First-principles data

## BN (boron nitride) (F4̄3m), C–C defect pair (C_B–C_B), charge -1, spin 1/2, about C1 symmetry, nucleus: B with 4 N at 1.53 to 1.56 Å, 2.5 Å from the atom with the most spin
DD-PBE0 on HSE06 geometries results
remark: this charge is never the stable one; the sign means little, as η is near 1
nuclear quadrupole coupling constant of ¹¹B: 0.36 MHz